First-principles data

double perovskite Sr<sub>2</sub>InOsO<sub>6</sub> | hybrid DFT (HSE06) | computed min. direct gap: 2.57 eV
tetragonal CuGaI<sub>4</sub> in P-42c | r2SCAN+rVV10 | calculated density: 5.05 g cm⁻³ | energy above the convex hull of competing phases: -26 meV per atom | E<sub>coh</sub> per atom: 2.62 eV per atom
tetragonal Ba<sub>5</sub>Bi<sub>3</sub>O in I4/mcm | DFT (r2SCAN) | calculated density: 6.25 g cm⁻³ | energy above the convex hull of competing phases: 3 meV per atom | E<sub>coh</sub> per atom: 3.78 eV per atom
orthorhombic Hf<sub>2</sub>ZrN<sub>4</sub> in Pnma | r2SCAN+rVV10 | calculated density: 10.40 g cm⁻³ | energy above the convex hull of competing phases: 51 meV per atom | E<sub>coh</sub> per atom: 7.39 eV per atom
Ga6Se7 in P21/m | DFT (r2SCAN) | volume: 24.2 Å3/atom
orthorhombic BaNb<sub>8</sub>O<sub>14</sub>(101) surface in Pbam | DFT (r2SCAN) | surface energy: 1.49 J/m²
Sc11Ge10 in I4/mmm | DFT (r2SCAN) | net spin moment: 0.00 μ_B/atom
orthorhombic CaTi<sub>2</sub>N<sub>3</sub> in Immm | anisotropic Eliashberg theory in r2SCAN | T<sub>c</sub> (anisotropic Eliashberg, r2SCAN, any SOC correction included): 1.9 K
cubic Nd<sub>3</sub>MgO in Pm-3m | r2SCAN+rVV10 | calculated density: 6.29 g cm⁻³ | energy above the convex hull of competing phases: -51 meV per atom | total density of states (TDOS) at E<sub>F</sub>: 0.60 per eV per atom
hexagonal RbAg<sub>3</sub>Al<sub>2</sub> in P6/mmm | DFT (r2SCAN) | volume: 21.9 Å3/atom
monoclinic Na<sub>2</sub>ZnO<sub>2</sub>(10-2) surface in P2<sub>1</sub>/c | DFT (r2SCAN) | surface energy: 0.70 J/m²
TmCuO2 in R-3m | DD-r2SCANH (remark: 4f levels left out) | computed bandgap: 4.58 eV